Computed values

Crystal; Symmetry; Case; Method; Remark; Result; lab value
ordered Ge₀.₅Si₄.₅C₂; Cm; under biaxial strain of +1% in the (100) plane; PET-MAD-S 1.6 (machine-learned potential); -; volume 14.2 Å³ per atom; -
Pb3Zr2TiO9; Pm; +0.8% biaxial strain in the (010) plane; MACE-MPA-0 (machine-learned potential); -; "energy relative to the unstrained cell 0.885 meV/atom; mean in-plane stress, positive in tension 1.171 GPa"; -
GeSi₂; C2/m; +3% [100] uniaxial strain, lateral dimensions fixed; r²SCAN; -; electron effective mass 0.22 electron masses; -
YCd₄PO₄; P4/mmm; -; WC; -; density of states at the Fermi level 0.016 states/eV per atom; -
ErZn₅; P6/mmm; -1.5% uniaxial strain parallel to [0001]; PBEsol; -; "spin polarisation near the Fermi level -88.76 %; largest spin moment on one atom 2.418 μB"; -
PdFe₂; C2/m; -; PET-OMat-S (machine-learned potential); "not the ground state; doubtful: it relaxed to a cell whose proportions differ from the given one's by over 8%"; elastic Debye temperature 213.4 K; -
ditantalum pentoxide (Ta₂O₅); Cmmm; -; PBE; -; formation energy -2.85 eV per atom; Ta2O5 (phase not stated): formation enthalpy -489 kcal/mol, or -3.029 eV/atom (298 K)
WMoTe4; Pm; -; r²SCAN; doubtful: it includes the strain energy of another functional's geometry; formation energy -0.19 eV per atom; -
Fe₂Co₄InSi; R3̄m; -; PBEsol; -; "density 8.682 g/cm³; mean distance to the nearest neighbour 2.362 Å; lattice constant a 4.020 Å; lattice constant c 20.11 Å; mean distance from the In site to its 14 nearest neighbours 2.703 Å"; -
TmMn₂B₂C; I4/mmm; -; SevenNet-l3i5 (machine-learned potential); doubtful: it relaxed to a cell whose proportions differ from the given one's by over 8%; volume 11.0 Å³ per atom; -
BaPbSn₂O₆; P4/mmm; +1% [100] uniaxial strain, lateral dimensions fixed; PBE; -; theoretical band gap 0.75 eV; -
cubic elpasolite K₂NaCrF₆; -; -; PBE; -; bulk modulus 44 GPa; -
FeCoAgPb; F4̄3m; with the lattice vectors of FeCoCuPb; WC; doubtful; "density of states within about 0.2 eV of the Fermi level 0.414 states/eV per atom; spin polarisation near the Fermi level -8.80 %"; -
Fe₅Si₃; P6₃/mcm; under biaxial strain of +1% in the (0001) plane; PBE; -; strain normal to the (0001) plane -0.456 %; -
ordered InSe₀.₅S₀.₅; P2₁/m; -; PBE+D3(BJ); -; theoretical smallest direct gap 1.209 eV; -
In2AlP2As; P3m1; +1.5% biaxial strain in the (0001) plane; PBE; -; strain normal to the (0001) plane -0.769 %; -
ordered Mg₀.₂₅Zn₀.₇₅O; R3m; under biaxial strain of -1.5% in the (101̄0) plane; rigid-ion Morse (force field); -; "energy relative to the unstrained cell 2.849 meV/atom; mean in-plane stress, positive in tension -2.560 GPa"; -
Sr2InNbS6; Pmm2; -; PBEsol; doubtful: the gap is so narrow that the bands may be inverted; hole mass (harmonic mean over directions) 0.713 m_e; -
corundum-type diindium trioxide; R3̄c; under biaxial strain of -2.4% in the (0001) plane; PBEsol; doubtful; "hole mass (harmonic mean over directions) 1.278 m_e; energy relative to the unstrained cell 15.03 meV/atom"; -
BiSbTe₃; -; ultrathin sheet, +3.2% equibiaxial in-plane strain; LDA; -; lowest optical phonon at the zone centre (negative if imaginary) 43.40 cm⁻¹; -
AlCo; Pm3̄m; with the lattice vectors of SiCo; PBEsol; -; "mean distance to the nearest neighbour 2.384 Å; mean distance from the Al site to its 8 nearest neighbours 2.384 Å"; -
MnFeC₂O₆; R3̄; under biaxial strain of +1.5% in the (0001) plane; PET-OMat-S (machine-learned potential); -; "energy relative to the unstrained cell 3.133 meV/atom; mean in-plane stress, positive in tension 3.122 GPa"; -
GdAgSi2; C2/m; -; PBE+U; -; "lattice constant a 16.90 Å; lattice constant b 8.656 Å; lattice constant c 4.479 Å; β of the conventional cell 104.5 °"; -
MgCuO2; Pmn21; -; PBEsol; -; "density 4.320 g/cm³; mean distance to the nearest neighbour 1.942 Å; lattice constant a 3.302 Å; lattice constant b 5.369 Å; lattice constant c 5.196 Å; mean distance from the Cu site to its 4 nearest neighbours 1.948 Å"; -